1. near-interface V_O–H defect in the m-HfO2(001)/a-SiO2 stack, z = 2.5 Å into m-HfO2, with z = 0 at interface 1: HSE06 hybrid DFT (remark: one site in one model; the passivant doesn't stay bonded at the defect; a nearby site is lower; a lower state of another sort isn't counted; its depth differs with its charge; this method missed its lab check) CTL (+3/+1) relative to the m-HfO2 VBM 2.71 eV